Computed values

Calculations on the gas-phase dissociative electron attachment e⁻ + GeMeF2 → GeF2 + CH3⁻ with ωB97M-V//ωB97X-D3(BJ) (remark: not checked against measurements) yield an Eth (thermochemical, 0 K) of 0.89 eV.
With r2SCAN+rVV10, we obtain for NH3 adsorbed on fluorinated monoclinic HfO2(001) with 7.6 bridging F per nm² (not dissociated, surface concentration 0.95E14 cm-2) (remark: not checked against measurements; one of several forms of this termination; the surface is metastable, as it has a lower form) a binding energy to the surface (negative if bound) of -1.59 eV.
Calculations on an O atom (bonded to 2 Ga and 1 Zn; 2.33 Å from the defect) at interstitial H (charge -1; as H on metal; nearest metals Ga at 1.5 Å, Zn at 2.6 Å, Ga at 3.0 Å, Ga at 3.0 Å and Ga at 3.1 Å) in In-Ga-Zn oxide (amorphous, 1:3:2 metal atomic ratio) with HSE06 on r2SCAN geometries (remark: such values missed their lab check; a learned potential made the glass; usually not the lowest form at this charge) yield a ¹⁷O QCC (C_Q) of 6.16 MHz.
Calculations on antipolar o-Hf0.5Zr0.5O2 (Pbca) with 6.25% Al cation substitution compensated by 1.56% vacancies on the O sublattice (polar-phase (001) in-plane lattice, ε∥ = +3%, this phase in its lowest-energy epitaxial orientation, single quasirandom Hf15Zr15Al2O63 supercell) with r2SCAN+rVV10 (remark: not checked against measurements) yield an E − E(monoclinic film) of 89.6 meV per formula unit.
With HSE06 on r2SCAN geometries, we obtain for an O atom (bonded to 2 Ga and 1 Zn at 1.86 to 1.94 Å) in low-density amorphous InGaZnO4 (5.53 g/cm³) (quenched, defect-free, sample ID 5) (remark: such values missed their lab check; a learned potential made the glass) a ¹⁷O QCC (C_Q) of 5.96 MHz.
Calculations on the gas-phase ion-pair dissociation e⁻ + SbF3 → SbF2⁺ + F⁻ + e⁻ with B2GP-PLYP-D3(BJ)//ωB97X-D3(BJ) (remark: not checked against measurements) yield an Eth (thermochemical, 0 K) of 10.20 eV.
With HSE06 ΔSCF on r2SCAN+rVV10 geometries, we obtain for a Zr atom (bonded to 4 Cl and H) of intact adsorbed ZrCl4 on Si0.5Ge0.5(100)-(2×1), with one H on each dimer atom (coverage 0.82 per nm²) (remark: not checked against measurements; one random arrangement of the alloy; less sure, as electrons probably drifted into a level that the hole pulls down; less sure for a transition metal in a compound) a Zr 3d5/2 binding energy shift relative to Zr bonded to 4 Cl in gas-phase ZrCl4 of -2.04 eV.
Calculations on RuH2(PF3)3 on CO-precovered Ru(0001) (5.7 CO/nm²) (cell cross-section 1.59 nm^2) with rev-vdW-DF2 (remark: this method missed its lab check on clean surfaces; an adsorbed state may be short-lived) yield a weakening of adsorption relative to the clean surface (positive if weaker) of 0.27 eV.
With HSE06 on r2SCAN+rVV10 geometries, we obtain for Ga-doped polar orthorhombic Hf0.5Zr0.5O2 (Pca2₁) with Ga on 6.25% of cation sites and charge-compensating vacancies on 1.56% of O sites (polar-phase (001) in-plane lattice, ε∥ = -2%, this phase in its lowest-energy epitaxial orientation, single quasirandom Hf15Zr15Ga2O63 supercell) (remark: not checked against measurements) a film energy relative to the polar orthorhombic phase (Pca2_1) film of -25.4 meV per formula unit.
With PBEsol on r2SCAN geometries, we obtain for zirconium in place of an tantalum atom in amorphous Ta36Si14N50 (averaged over sites) (remark: not checked against measurements; a learned potential made the glass; only 1 site gave a value; sites were chosen for an easy hop of the host's atom) a dopant–vacancy pair binding energy, adjacent Ta vacancy, positive if attractive of 0.53 eV, a migration energy for exchange with a neighbouring Ta vacancy of 0.29 eV and a relative activation energy for vacancy hopping vs Ta (barrier difference less binding) of -1.22 eV.
Calculations on an O atom (bonded to 2 In, 1 Ga and 1 Zn; 2.59 Å from the defect) at interstitial H (charge +1; as a hydroxyl; nearest metals Zn at 2.4 Å, Zn at 2.4 Å, Zn at 2.5 Å, Zn at 2.7 Å and Zn at 2.8 Å) in In-Ga-Zn oxide (amorphous, 1:1:4 metal atomic ratio) with r2SCAN meta-GGA (remark: such values missed their lab check; a learned potential made the glass) yield a ¹⁷O QCC (C_Q) of -2.33 MHz and an electric-field-gradient (EFG) asymmetry η of 0.87.
With r2SCAN+rVV10, we obtain for tetragonal (P42/nmc) Hf0.5Zr0.5O2 co-doped with Al on 6.25% and Y on 6.25% of the cation sites, with compensating vacancies on 3.12% of the O sites (unstressed, disorder represented by a single Hf14Zr14Al2Y2O62 quasirandom cell) (remark: this method missed its lab check; the tetragonal cell is distorted, and is tetragonal only on average) a ΔE vs. Pca2_1 of -53.0 meV per formula unit.
Calculations on the band of the N-H stretch of hydrogen-bonded NH bonded to two Si (2 modes per cell) at the reacting site after the step N-H* + SiMe2(NMe2)2 → N-SiMe(NMe2)2* + CH4 on β-Si3N4(0001) (NH2: 6.0 nm⁻², NH: 6.0 nm⁻²) (supercell cross-section 1.5 nm²) with DFT (PBEsol) (remark: such values missed their lab check in r2SCAN+rVV10; the product may have lower forms) yield an intensity-weighted mean harmonic frequency of 3111 1/cm.
With RPBE//r2SCAN+rVV10, we obtain for the fluorinated MgO(111) surface (13.1 bridging F/nm²) after substitution of 4.4 O/nm² with 2 F per O (0.92 nm^2 surface supercell) (remark: a rebuilt layer, which a real surface needn't reach) a surface-modification-induced change in vacuum level relative to the electrostatic potential at the slab center of 0.24 eV.
Calculations on rock salt-type AlN:Li,V (4.17% Li, 4.17% V, relative to all cations) (unstressed, disorder represented by a single Al44Li2V2N48 quasirandom cell) with HSE06 on r2SCAN+rVV10 geometries (remark: the same calculation in r2SCAN+rVV10 missed its lab check) yield an E − Ewz of 245.1 meV per formula unit.
Calculations on gaseous Zr(SH)2 (name: bis(sulfanyl)zirconium) with ωB97M-V without VV10//ωB97X-D3(BJ) (remark: a ground state's spin is unsure) yield a permanent dipole moment of 3.10 D.
With HISS, we obtain for a P atom occupying a Si lattice site paired with a H interstitial defect (P(Si)–H(i)) in 4H-SiC (Si site with quasi-cubic stacking, spin magnetic moments of 0 μB in the +2 charge state and 1 μB in the +1 charge state, with the +1 state in a metastable atomic configuration) (remark: one charge is never the lowest (negative U); it has rearranged away from the named sites; the pair isn't bound at some charges; one vibration describes it poorly; from an extrapolated curve; such barriers missed their lab check, and real ones can be far lower) an Eb,n (classical, CC diagram, q = +2 before capture) of 0.00 eV, a Marcus electron-capture barrier, q = +2 of 0.01 eV and an Eb (Marcus), hole capture, q = +1 of 0.65 eV.
Calculations on the band of the antisymmetric C-H stretch of CH2 bonded to two C (mixed with the antisymmetric C-H stretch of CH2 bonded to C and Si; one mode per cell) at the reacting site after the step O-H* + Si(nPr)(OMe)3 → O-Si(nPr)(OMe)2* + MeOH on a-SiO2 (4.1 OH/nm²) (supercell cross-section 1.5 nm²) with r2SCAN+rVV10 (remark: one small patch, and a learned potential made the glass; the product may have lower forms) yield a mean bond distance of the stretching bonds of 1.096 angstrom, a longitudinal interatomic force constant (Cartesian IFC) of the bond of 28.9 eV/Å² and a band composition (share of the assigned motion) of 59 %.
Calculations on the gas-phase dissociative ionization e⁻ + GeMe3(OMe) → GeMe2(OMe) + CH3⁺ + 2 e⁻ with B2GP-PLYP-D3(BJ)//ωB97X-D3(BJ) (remark: not checked against measurements) yield an Eth (thermochemical, 0 K) of 13.14 eV.
With B3LYP-D4/C-PCM, we obtain for the first activated complex in the rupture of the Si-Sn bond of the SiGeSn model cluster SiH2(OH)-SnH3 by H2O in aqueous medium (3 further explicit waters, in pure water, direct path with no adduct; at this point: Si-O forms, Si-Sn breaks and H transfer) a r(Si–Sn_leaving) of 3.657 angstrom, an abs(ν_imag) of 331 1/cm, a r(Si–O, forming) of 1.712 angstrom and an angle between the forming bond and the leaving-group bond of 177 °.
Calculations on the gas-phase reaction AlHCl2 → AlHCl + Cl with r2SCAN-D4//PBE0-D3(BJ) (remark: not checked against measurements) yield a reaction enthalpy ΔrH at T = 298 K of 485.0 kJ/mol.
With rev-vdW-DF2, we obtain for SiBr2N(CH3)2(ads) → N(CH3)2(ads) + SiBr2(ads) on Mo3Si(110) with Si termination (remark: not checked against measurements) a surface reaction energy ΔE, each adsorbate in its own cell of 0.30 eV.
With transition-state theory on optB88-vdW//r2SCAN+rVV10, we obtain for the reaction [C6H17N2Si]* + Ru(tmm)(CO)3 → [C6H17N2Si]Ru(tmm)(CO)2* + CO (Ru(tmm)(CO)3 = tricarbonyl(trimethylenemethane)ruthenium) at a full inhibitor layer of bis(dimethylamino)dimethylsilane (bound by SiMe2(NMe2)2 → SiC6H17N2* + ½ H2; 2.0 per nm²) on bare Mo(110) (1.54 nm² cell, gas at 10 Pa) (remark: not checked against measurements; an upper limit; from a constrained structure, not a true saddle; the true top may be higher; with estimated vibrations) a lg(k/s⁻¹) for the reaction starting from the adsorbed state, 250 °C of -5.3.
Calculations on a Ti interstitial defect (Ti(i)) in wurtzite GaN (space group P63mc, #186) (most stable configuration on the diffusion path) with r2SCAN meta-GGA (remark: not checked against measurements) yield a relaxation volume in charge state +3 with the Fermi level at the valence band maximum of 17.3 Å3 and a defect relaxation volume in charge state +3 at EF = E_CBM of 34.4 Å3.
With ωB97X-D3(BJ), we obtain for the TS of the protolysis WOCl4(g) + H2O2(g) → WO(OOH)Cl3(g) + HCl(g) (on the singlet surface) a W···Cl separation in the bond undergoing cleavage of 2.75 angstrom, a MBO of the breaking W–Cl bond of 0.45, a H···O separation in the bond undergoing cleavage of 1.29 angstrom, a MBO of the breaking H–O bond of 0.34, a length of the developing tungsten–oxygen bond of 2.05 angstrom and a W–O Mayer bond order (forming bond) of 0.76.
Calculations on the wet-etch step in which aqueous HF2⁻ cleaves SiH3-Br at the Si-Br bond (microsolvated by 3 extra waters, 1 mol/L etchant, associative route) with ωB97M-V/SMD//B3LYP-D4 (remark: this method missed its lab check) yield a ΔGRC relative to isolated reactants (T = 25 °C) of 28.6 kJ/mol, a Gibbs free energy of the intermediate (adduct) relative to the separated reactants at 25 °C of -27.9 kJ/mol and a ΔGPC relative to isolated reactants (T = 25 °C) of -49.7 kJ/mol.
Calculations on the dissociative (e,2e) reaction of gas-phase GeH2I2 leading to neutral GeH2I and the I⁺ ion with ωB97M-V//ωB97X-D3(BJ) (remark: not checked against measurements) yield an Eth (thermochemical, 0 K) of 12.94 eV.
Calculations on a single Cu adatom on Co(10-10) with transition-state theory on RPBE (remark: the same calculation in r2SCAN+rVV10 missed its lab check on barriers; only a scale, as the barrier is under 3 kT) yield a Γ_hop per path in the easiest direction at 250 °C of 3.2e+11 s⁻¹ and a Γ_hop per path in the easiest direction at 400 °C of 5.4e+11 s⁻¹.
Calculations on an ordered monolayer of the carboxylic acid C5H10O2 (R-COOH → RCOO* + H*, R = butyl, H* on a surface anion) on bare (001) surface of the monoclinic polymorph of WO3 (surface density 1.84 molecules per nm², 1 in each cell) with rev-vdW-DF2 (remark: not checked against measurements; protons moved, so the layer isn't quite the equation's product) yield an average reaction energy per adsorbate (uncoated surface and gas as reference, negative = favourable) of -1.56 eV and an areal reaction energy ΔE/A (uncoated surface and gas as reference, ΔE < 0 favorable) of -2.9 eV/nm².
Calculations on Y-doped ferroelectric ZrO2 (Pca21, 12.5% cation substitution, 3.12% of O sites vacant for charge compensation) with dopants filling adjacent (001) cation planes one after another (relaxed lattice, Zr28Y4O62 simulation cell) with HSE06 hybrid DFT (remark: not checked against measurements; the polar phase is strongly distorted) yield a calculated energy band gap (counting any defect levels) of 5.24 eV.
With HSE06 on r2SCAN geometries, we obtain for an ordered alloy with P substituting for 1 of 8 N atoms in AlN (space group P63mc, #186) (B4 parent lattice, cell formula Al8N7P, cell symmetry P3m1, total charge 0, tensile axis [0001], uniaxial stress conditions) (remark: on a coarse k-mesh that may miss the band edges) a HOMO–LUMO gap at the maximum r2SCAN stress (zero if the dopant introduces carriers) of 2.37 eV.
Calculations on the third intermediate in the aqueous cleavage of the Si-O bond of Si(OSiH3)F2-OSiH3 (a cluster model of SiO2) by F⁻ (3 further explicit waters, etchant at 1 mol/L, associative path; at this point: adduct) with ωB97M-V/SMD//B3LYP-D4 yield a Si(central)–O(leaving) Wiberg index of 0.34, a charge of the central Si in Knizia's intrinsic atomic orbital scheme of 1.93 e and an IAO charge on the leaving O of -0.84 e.